First-principles data

According to hybrid DFT (HSE06), K2WO(O2)F4 (Cmc21) has a computed band gap of 5.2 eV.